Crystal, Space group, Functional, Remark, Result
AlSiS3, P-31m, HSE06+D3, -, computed E_g 3.31 eV
AgPdRhZr, Pmmm, DFT-LDA, -, DOS within ~0.2 eV of E_F 0.205 states/eV per atom; average band velocity magnitude at E_F 3.998 10⁵ m/s
AlRhZnTa, F-43m, vdW-DF3-opt2, -, mean atomic volume 15.0 Å³/atom
ordered Hg0.75Zn0.25Te, Pm, DFT-LDA, -, formation enthalpy -0.14 eV/atom
CaGa2As2, R-3m, GW (G0W0@r2SCAN), -, computed E_g 0.52 eV
ordered BiTa0.5Nb0.5O4, P2, r²SCAN, -, "orientationally averaged electronic relative permittivity ε_r,∞ 6.013; zero-frequency electronic refractive index (directional average) 2.452"
PbAgCl3, Pm, PET-MAD-S 1.6 (machine-learned potential), -, frequency of the highest optical mode at Γ in the computed cell 228.0 cm⁻¹
Ni6ZrSi4, P-6m2, HSE, -, mean atomic volume 12.0 Å³/atom
ordered Hg0.5Cd0.5Se0.75Te0.25, Pm, r²SCAN, without LO-TO splitting, highest optical phonon frequency at Γ 184 cm⁻¹
GaPdLa, Imm2, r2SCAN-L, doubtful: it includes the strain energy of another functional's geometry, formation enthalpy -0.86 eV/atom
Al2Mo3Ta3C4, P3m1, WC, -, DOS within ~0.4 eV of E_F 0.573 states/eV per atom
BaAuIn, P-6m2, r²SCAN, -, "density ρ 7.957 g cm⁻³; mean nearest-neighbor separation 3.090 Å; unit-cell parameter a 4.894 Å; length of lattice vector c 4.518 Å; ⟨d_NN⟩ (Au site, 3-fold coordination) 2.826 Å"